First-principles data

When BaCa2Sb2 in P-3m1 is calculated with PBEsol, the calculated Eg (direct) is 1.420 eV.

We ran DD-r2SCANH on Mg6CdZnS8 in P4/mmm and found that its calculated Eg (direct) is 2.399 eV.